Calculated properties

- monoclinic ordered ScHf0.5Ti0.5N2 in P2/m: r2SCAN small-sphere absorption in water over the 400–700 nm range 32 μm²/μm³, small-sphere absorption in water over the 700–1350 nm range 11 μm²/μm³
- tetragonal ZnCu3Y in I4mm: r2SCAN small-sphere absorption in water over the 400–700 nm range 28 μm²/μm³, small-sphere absorption in water over the 700–1350 nm range 2.6 μm²/μm³
- CuGa in Pnma: r2SCAN small-sphere absorption in water over the 400–700 nm range 7.8 μm²/μm³, small-sphere absorption in water over the 700–1350 nm range 3.7 μm²/μm³
- monoclinic InCuCa4 in C2/c: r2SCAN small-sphere absorption in water over the 400–700 nm range 44 μm²/μm³, small-sphere absorption in water over the 700–1350 nm range 5.8 μm²/μm³
- hexagonal RuHfGe in P-62m: r2SCAN small-sphere absorption in water over the 400–700 nm range 10 μm²/μm³, small-sphere absorption in water over the 700–1350 nm range 5.1 μm²/μm³
- LuPd3 in Pm-3m: r2SCAN small-sphere absorption in water over the 400–700 nm range 7.7 μm²/μm³, small-sphere absorption in water over the 700–1350 nm range 8.0 μm²/μm³
- orthorhombic RhNi3Sc4 in Pmmm: r2SCAN small-sphere absorption in water over the 400–700 nm range 21 μm²/μm³, small-sphere absorption in water over the 700–1350 nm range 7.8 μm²/μm³
- Zr6C2O in Pnnm: r2SCAN small-sphere absorption in water over the 400–700 nm range 17 μm²/μm³, small-sphere absorption in water over the 700–1350 nm range 6.5 μm²/μm³
- orthorhombic AlAuZr2 in Pmmm: r2SCAN small-sphere absorption in water over the 400–700 nm range 16 μm²/μm³, small-sphere absorption in water over the 700–1350 nm range 5.9 μm²/μm³
- ZrCuAg in P-6m2: r2SCAN small-sphere absorption in water over the 400–700 nm range 15 μm²/μm³, small-sphere absorption in water over the 700–1350 nm range 4.5 μm²/μm³
- cubic Al2CuS4 in Fd-3m: r2SCAN small-sphere absorption in water over the 400–700 nm range 3.2 μm²/μm³, small-sphere absorption in water over the 700–1350 nm range 29 μm²/μm³
- V6GeAs in Pm-3: r2SCAN small-sphere absorption in water over the 400–700 nm range 9.9 μm²/μm³, small-sphere absorption in water over the 700–1350 nm range 3.3 μm²/μm³